rock-salt SnSb in Fm-3m / PBEsol / incompressibility: 59 GPa
Li2ZrWO6 in P4/m / MACE-MPA-0 (machine-learned potential) / incompressibility: 128 GPa
wurtzite InSb in P63mc / PET-OMat-S+D3(BJ) (machine-learned potential) / incompressibility: 38 GPa; vs experimental value: InSb (F-43m): bulk modulus 46.5 GPa (300 K, from single-crystal elastic constants)
Al2AsSb in P-4m2 / SevenNet-l3i5 (machine-learned potential) / incompressibility: 58 GPa